{"formula": "Pd₃Ni", "sg": "P6₃/mmc, #194", "xc": "DFT (LDA)", "net moment [μB/atom]": 0.45}